Computed values

Ca$_{2}$ZrSnO$_{6}$ [P4/mmm] | AM05 (remark: doubtful) | hole mass (harmonic mean over directions) 1.400 m_e
Ge2SbAsTe5 [P3m1], +1.6% biaxial strain in the (0001) plane | revPBE+SOC (remark: doubtful: the gap is so narrow that the bands may be crossed or inverted) | calculated smallest direct gap 0.027 eV
Na$_{4}$H$_{3}$F [P4/mmm], +1.5% shear deformation between [110] and [001] | DFT-PBEsol | calculated band gap 3.80 eV
YLuO$_{3}$ [R32] | DFT-PBEsol | electron effective mass 0.41 m_e
TiSi$_{5}$N$_{8}$ [I$\bar{4}$] | DFT-PBE (remark: doubtful) | hole mass (harmonic mean over directions) 1.606 m_e
Ga4TeSe2S [P3m1], P3m1 order with 25% unlike pairs | HSE06@PBE | calculated band gap 1.04 eV
Hf$_{2}$Si$_{4}$CGe$_{5}$ [P3m1] | DFT-PBEsol | density 6.144 g/cm³ | mean distance to the nearest neighbour 2.304 Å | lattice constant a 3.461 Å | lattice constant c 22.00 Å | mean distance from the Hf site to its first shell of neighbours 2.634 Å
chalcopyrite CuInSe$_{2}$, -3% strain applied along the [001] axis | DFT-PBE | mean transverse strain 1.191 %
LaY [R$\bar{3}$m] | DFT-PBE | density of states within about 0.2 eV of the Fermi level 1.285 states/eV per atom | mean Fermi velocity 3.294 10⁵ m/s
Ti2Pt2S7Se [Cm] | PET-OMat-S (machine-learned potential) | shear modulus (Hill average) 26.35 GPa | Young's modulus (Hill average) 66.81 GPa
Rb$_{3}$MnF$_{6}$ [I4/mmm] | RPBE | calculated band gap 1.09 eV
Sn$_{2}$Si$_{3}$Ge$_{5}$ [R3m], +1.5% axial strain along [0001] at fixed cross-section | DFT-HSE06 (remark: doubtful: the step to a band edge, which was taken from another method's bands, may not hold here) | calculated band gap 0.00 eV
GaS [P6$_{3}$/mmc], starting from the NiAs-type structure | optB88-vdW | calculated band gap 0.00 eV [observed: GaS (β): band gap 2.5 eV (indirect)]
Sc$_{2}$Te$_{3}$, 2D slab | DFT-PBE | ionization potential 5.32 eV
W4Te3S5, sheet, +1.5% biaxial strain in its plane | DFT-PBEsol (remark: doubtful) | work function 5.19 eV
Ir6MoSi6 [P6/mmm] | DFT-r2SCAN | magnetic moment 0.17 μB/atom
Al$_{2}$SeS [Pmn2$_{1}$] | DFT-PBEsol (remark: doubtful) | electron effective mass 0.96 m_e
NaBiS$_{2}$ [R$\bar{3}$m], +0.75% biaxial strain parallel to (0001) | DFT-PBEsol | volume 23.6 Å³/atom
Al$_{3}$InN$_{4}$ [Pm$\bar{3}$m], at a pressure of 3 GPa | DFT-PBE | calculated smallest direct gap 3.575 eV
NiIn$_{3}$ [P6$_{3}$/mmc] | DFT (LDA) (remark: doubtful: it includes the strain energy of another functional's geometry) | formation energy 0.14 eV/atom
LaY$_{5}$Al$_{2}$O$_{12}$ [Cm] | DFT-PBE (remark: doubtful: it includes the strain energy of another functional's geometry) | formation energy -3.40 eV/atom
YSc4GaN6 [Cmmm] | PET-MAD-S 1.6 (machine-learned potential) | lowest optical phonon at the zone centre (negative if imaginary) -143.8 cm⁻¹
Zn$_{2}$STe [P3m1] | Stillinger-Weber (force field) | volume 24.3 Å³/atom
V3CrO4F4 [Ama2] | DFT-r2SCAN | largest spin moment on one atom 3.000 μB